First-principles data

With HISS, we obtain for N on O's site next to a vacancy of In in bixbyite In2O3 (Ia-3) (on the In site with 6 O neighbours at a mean 2.19 Å, net spin 0 μB at charge +2 and 1 μB at charge +1) (remark: it has rearranged away from the named sites; one charge is never the lowest (negative U); from an extrapolated curve; such barriers missed their lab check, and real ones can be far lower) a Marcus barrier for electron capture in charge state +2 of 0.14 eV.
With DD-r2SCAN, we obtain for silicon-site manganese (Mn_Si) in 3C-silicon carbide (#216) (total spin moment of 3 μB in the 0 charge state and 4 μB in the -1 charge state) (remark: such barriers missed their lab check, and real ones can be far lower) a Marcus barrier for electron capture in charge state 0 of 0.19 eV and an E_b (Marcus), hole capture, q = -1 of 1.52 eV.
With r²SCAN, we obtain for gallium-site lead (Pb_Ga) in beta-gallium oxide (Ga site in a shell of 6 O, mean radius 2.00 Å, charge states +1 and 0 with net moments of 0 μB and 1 μB respectively) (remark: one charge is never the lowest (negative U); the host also self-traps holes; from an extrapolated curve; such barriers missed their lab check, and real ones can be far lower) an E_b (Marcus), hole capture, q = 0 of 0.48 eV.
With HSE, we obtain for an interstitial platinum atom (Pt_i) in alpha-alumina (#167) (total spin moment of 0 μB in the +4 charge state and 1 μB in the +3 charge state) (remark: the same atoms are lower as another defect; an unsure charge correction; such barriers missed their lab check, and real ones can be far lower) a Marcus barrier for electron capture in charge state +4 of 2.45 eV, a classical hole capture barrier at charge +3 from the configuration coordinate diagram of 0.03 eV and an E_b (Marcus), hole capture, q = +3 of 0.02 eV.
With HSE, we obtain for hafnium-site gold (Au_Hf) in ordered Hf0.5Zr0.5O2 (#7) (total spin moment of 0 μB in the -3 charge state and 1 μB in the -4 charge state) (remark: it has rearranged away from the named sites; one charge is never the lowest (negative U); from an extrapolated curve; such barriers missed their lab check, and real ones can be far lower) a Marcus barrier for electron capture in charge state -3 of 0.22 eV.
With r²SCAN, we obtain for Os on Ti's site in rutile TiO2 (P42/mnm) (net spin 2 μB at charge +2 and 3 μB at charge +1) (remark: depends on the cell's size; the host also self-traps holes; such barriers missed their lab check, and real ones can be far lower) an E_b (Marcus), hole capture, q = +1 of 0.01 eV.
Calculations on S on C's site next to interstitial H in C (Fd-3m) (net spin 0 μB at charge +1 and 1 μB at charge 0) with r²SCAN (remark: the carrier changes its orbital on the way; such barriers missed their lab check, and real ones can be far lower) yield a Marcus barrier for electron capture in charge state +1 of 0.20 eV.
With HSE, we obtain for a pair made of gallium-site aluminum and a vacant nitrogen site (Al_Ga–Vac_N) in wurtzite gallium nitride (total spin moment of 1 μB in the +2 charge state and 0 μB in the +1 charge state) (remark: one charge is never the lowest (negative U); the pair isn't bound at some charges; such barriers missed their lab check, and real ones can be far lower) a Marcus barrier for electron capture in charge state +2 of 0.95 eV, a classical hole capture barrier at charge +1 from the configuration coordinate diagram of 0.05 eV and an E_b (Marcus), hole capture, q = +1 of 0.06 eV.
Calculations on a pair made of substitutional aluminum and substitutional indium (Al_Ge–In_Ge) in diamond-cubic germanium (total spin moment of 0 μB in the 0 charge state and 1 μB in the -1 charge state) with HSE (remark: the pair isn't bound at some charges; the carrier changes its orbital on the way; such barriers missed their lab check, and real ones can be far lower) yield a Marcus barrier for electron capture in charge state 0 of 0.63 eV and an E_b (Marcus), hole capture, q = -1 of 0.00 eV.
Calculations on a pair made of substitutional bismuth and substitutional tellurium (Bi_Si–Te_Si) in diamond cubic silicon (total spin moment of 0 μB in the +3 charge state and 1 μB in the +2 charge state) with HISS (remark: one charge is never the lowest (negative U); the pair isn't bound at some charges; other motions may carry the capture; such barriers missed their lab check, and real ones can be far lower) yield a Marcus barrier for electron capture in charge state +3 of 1.06 eV.
Calculations on a pair made of oxygen-site carbon and an interstitial copper atom (C_O–Cu_i) in alpha-quartz silica (spin state with total moment 1 μB for defect charge 0 and 0 μB for defect charge -1, metastable form of the defect at charge 0) with DD-r2SCAN (remark: one vibration describes it poorly; such barriers missed their lab check, and real ones can be far lower) yield a Marcus barrier for electron capture in charge state 0 of 1.52 eV.
Calculations on phosphorus-site germanium (Ge_P) in zinc-blende indium phosphide (#216) (total spin moment of 1 μB in the 0 charge state and 0 μB in the -1 charge state) with DD-r2SCAN (remark: from an extrapolated curve; such barriers missed their lab check, and real ones can be far lower) yield a Marcus barrier for electron capture in charge state 0 of 1.53 eV, a classical hole capture barrier at charge -1 from the configuration coordinate diagram of 0.07 eV and an E_b (Marcus), hole capture, q = -1 of 0.03 eV.
Calculations on lanthanum-site vanadium in A-lanthanum oxide (spin state with total moment 3 μB for defect charge -1 and 4 μB for defect charge -2, metastable form of the defect at charge -1) with r²SCAN (remark: it has rearranged away from the named sites; from an extrapolated curve; such barriers missed their lab check, and real ones can be far lower) yield a Marcus barrier for electron capture in charge state -1 of 0.12 eV.
Calculations on zinc-site vanadium in zinc-blende ZnS (#216) (total spin moment of 2 μB in the +1 charge state and 3 μB in the 0 charge state) with HISS (remark: such barriers missed their lab check, and real ones can be far lower) yield a Marcus barrier for electron capture in charge state +1 of 1.13 eV, a classical hole capture barrier at charge 0 from the configuration coordinate diagram of 0.72 eV and an E_b (Marcus), hole capture, q = 0 of 0.69 eV.
With DD-r2SCAN, we obtain for boron on the nitrogen site (B_N) in zinc-blende boron nitride (total spin moment of 0 μB in the +4 charge state and 1 μB in the +3 charge state) (remark: one charge is never the lowest (negative U); an unsure charge correction; such barriers missed their lab check, and real ones can be far lower) a Marcus barrier for electron capture in charge state +4 of 1.98 eV, a classical hole capture barrier at charge +3 from the configuration coordinate diagram of 0.10 eV and an E_b (Marcus), hole capture, q = +3 of 0.07 eV.
Calculations on Ga on Si's site next to a vacancy of Ge in zinc-blende SiGe (F-43m) (an ordered alloy, net spin 0 μB at charge +1 and 1 μB at charge 0) with HSE (remark: the same atoms are lower as another defect; the carrier changes its orbital on the way; such barriers missed their lab check, and real ones can be far lower) yield a Marcus barrier for electron capture in charge state +1 of 1.59 eV, a classical hole capture barrier at charge 0 from the configuration coordinate diagram of 0.01 eV and an E_b (Marcus), hole capture, q = 0 of 0.01 eV.
With DD-r2SCAN, we obtain for a pair made of gallium-site tin and a vacant arsenic site (Sn_Ga–Vac_As) in zinc-blende gallium arsenide (total spin moment of 0 μB in the +2 charge state and 1 μB in the +1 charge state) (remark: one charge is never the lowest (negative U); the carrier changes its orbital on the way; such barriers missed their lab check, and real ones can be far lower) a Marcus barrier for electron capture in charge state +2 of 0.04 eV, a classical hole capture barrier at charge +1 from the configuration coordinate diagram of 0.22 eV and an E_b (Marcus), hole capture, q = +1 of 0.04 eV.
With r²SCAN, we obtain for magnesium-site silver (Ag_Mg) in rock-salt magnesium oxide (total spin moment of 2 μB in the +1 charge state and 1 μB in the 0 charge state) (remark: such barriers missed their lab check, and real ones can be far lower) an E_b (Marcus), hole capture, q = 0 of 0.00 eV.
With HSE, we obtain for an interstitial hydrogen atom (H_i) in cubic gallium phosphide (spin state with total moment 1 μB for defect charge 0 and 0 μB for defect charge -1, metastable form of the defect at charge -1) (remark: one charge is never the lowest (negative U); such barriers missed their lab check, and real ones can be far lower) a Marcus barrier for electron capture in charge state 0 of 0.13 eV and an E_b (Marcus), hole capture, q = -1 of 1.73 eV.
Calculations on zinc-site germanium (Ge_Zn) in zinc-blende ZnTe (total spin moment of 0 μB in the +2 charge state and 1 μB in the +1 charge state) with DD-r2SCAN (remark: such barriers missed their lab check, and real ones can be far lower) yield a Marcus barrier for electron capture in charge state +2 of 1.95 eV, a classical hole capture barrier at charge +1 from the configuration coordinate diagram of 0.07 eV and an E_b (Marcus), hole capture, q = +1 of 0.04 eV.
Calculations on a vacancy of Si next to interstitial H in beta-Si3N4 (P63/m) (net spin 1 μB at charge 0 and 0 μB at charge -1) with DD-r2SCAN (remark: such barriers missed their lab check, and real ones can be far lower) yield an E_b (Marcus), hole capture, q = -1 of 0.16 eV.
Calculations on Mn at the Y position in cubic Y$_{2}$O$_{3}$ (Y site surrounded by 6 O atoms averaging 2.28 Å away, m$_{tot}$(q = 0) = 4 μB, m$_{tot}$(q = -1) = 5 μB) with HISS (remark: the host also self-traps holes; such barriers missed their lab check, and real ones can be far lower) yield an E_b (Marcus), hole capture, q = -1 of 0.16 eV.
With DD-r2SCAN, we obtain for a pair made of oxygen-site nitrogen and a vacant oxygen site (N_O–Vac_O) in monoclinic hafnium oxide (#14) (3-fold Hf-coordinated O site (mean distance 2.08 Å) and 3-fold Hf-coordinated O site (mean distance 2.08 Å), total magnetic moment 0 μB for q = +3 and 1 μB for q = +2, metastable configuration for q = +2) (remark: one charge is never the lowest (negative U); such barriers missed their lab check, and real ones can be far lower) a Marcus barrier for electron capture in charge state +3 of 0.27 eV.
With DD-r2SCAN, we obtain for boron-site manganese (Mn_B) in zinc-blende boron arsenide (total spin moment of 4 μB in the 0 charge state and 5 μB in the -1 charge state) (remark: such barriers missed their lab check, and real ones can be far lower) an E_b (Marcus), hole capture, q = -1 of 0.59 eV.